Calculated properties

| compound | space group | case | functional | remark | result |
|---|---|---|---|---|---|
| Ta₅W₂ (0001) surface | R3̄m | - | r2SCAN+rVV10 | - | surface energy σ 3.43 J/m^2 |
| BaCa(O₂)₂ | P1̄ | - | r²SCAN | - | enthalpy of formation -2.06 eV/atom |
| MgCdZn₂Te₄ | I4̄ | V_Cd[0] | r2SCAN+rVV10 | - | net magnetic moment of the vacancy supercell relative to the pristine supercell 0.00 μB |
| Sr3Ni4Cu2P6 | Immm | - | r²SCAN | - | enthalpy of formation -0.78 eV/atom |
| C14 FeBe₂ | P6₃/mmc | - | r2SCAN, quasi-harmonic to first order | - | mean linear thermal expansion coefficient at room temperature from r2SCAN 10.1 ppm/K; r²SCAN mean coefficient of linear thermal expansion (CLTE) between 300 and 1000 K 12.9 ppm/K; r2SCAN Grüneisen parameter γ at room temperature 1.35; thermal pressure coefficient αK_T at room temperature calculated with r²SCAN 4.49 MPa/K |
| Ba₂P₂Se₆ | P2₁/c | - | r²SCAN | - | bulk modulus K 25 GPa |
| CrNi₁₄Ga (101) surface | P4/mmm | - | r²SCAN | - | Ead of H using r²SCAN -0.74 eV; Ead of Cl using r²SCAN -1.82 eV; difference in adsorption energies (H minus Cl) at the r²SCAN level 1.09 eV |
| Ruddlesden-Popper Ba₂ZrO₄ | I4/mmm | - | GGA-PBEsol | - | enthalpy of formation -3.18 eV/atom |
| GdTe₃ | Cmcm | - | r2SCAN+rVV10 | - | interlayer sliding barrier 3.99 meV/Å²; interlayer slip barrier (harder-to-shear interface if there are two) 3.99 meV/Å² |
| Ga4As3N | P-43m | - | r2SCAN+rVV10 | - | crystal elongation from the Wulff construction 1; flatness of the equilibrium crystal shape 1; fractional area of the dominant set of symmetry-equivalent faces on the Wulff polyhedron 100 %; surface energy weighted by Wulff facet area fractions 0.69 J/m^2; energy of formation for a particle 5 nanometres in size -0.180 eV/atom; sphericity of the Wulff shape 0.91 |
| beta-Li₃VO₄ | - | - | r²SCAN | - | position of the hole polaron level relative to the valence band edge 1.79 eV; hole self-trapping energy 0.62 eV |
| BaBe₃O₄ | P6̄2c | V_O[0] | r²SCAN | - | net magnetic moment of the vacancy supercell relative to the pristine supercell 0.00 μB |
| Sc₅Se₃ | Pnma | - | r2SCAN+rVV10 | - | crystal elongation from the Wulff construction 1.18; flatness of the equilibrium crystal shape 1.05; fractional area of the dominant set of symmetry-equivalent faces on the Wulff polyhedron 40 %; surface energy weighted by Wulff facet area fractions 0.984 J/m^2; energy of formation for a particle 5 nanometres in size -1.124 eV/atom; sphericity of the Wulff shape 0.93 |
| Ba2HfO4 | Pbam | - | r²SCAN | - | density 7.29 g/cm3; decomposition energy (negative if stable) 143 meV/atom; crystal binding energy relative to isolated atoms 6.39 eV/atom |
| Na₂PO₃ | C2/m | - | r²SCAN | - | density 2.67 g/cm3; decomposition energy (negative if stable) 32 meV/atom; crystal binding energy relative to isolated atoms 4.62 eV/atom |
| Ti₂Ge | I4/mcm | - | r2SCAN+rVV10 | - | bulk modulus K 142 GPa |
| Ra₂La₂O₅ | Cmce | - | HSE | - | enthalpy of formation -2.92 eV/atom |
| Zr₅Pt₃ (101̄2) surface | P6₃/mcm | - | r²SCAN | - | surface energy σ 1.65 J/m^2 |
| Tl₅Ag₃(P₂S₆)₂ | C2/c | - | r2SCAN+rVV10 | - | net magnetic moment μ 0.00 Bohr magnetons per atom |
| Cd4Te3S | Pmm2 | (010) surface | r2SCAN+rVV10 | - | electron affinity χ from a semilocal functional 4.44 eV; depth of the valence band maximum below the vacuum level in semilocal DFT 5.43 eV |
| TaVI₆ | R3 | - | r²SCAN | the magnetic order is undecided | maximum local magnetic moment 2.63 μB; μ0M 0.15 T; energy of the lowest non-ferromagnetic order relative to the ferromagnetic state 1 meV per magnetic atom |
| Tl₂SnSb | P4mm | - | r²SCAN | - | density 8.85 g/cm3; decomposition energy (negative if stable) 64 meV/atom; crystal binding energy relative to isolated atoms 2.46 eV/atom; total density of states (TDOS) at EF 0.31 per eV per atom |
| Cs₃GeSe₃ | C2/c | - | r2SCAN+rVV10 | - | density 4.56 g/cm3; decomposition energy (negative if stable) -22 meV/atom; crystal binding energy relative to isolated atoms 3.28 eV/atom |
| PdZnIn | Pnma | - | r2SCAN+rVV10 | - | enthalpy of formation -0.43 eV/atom |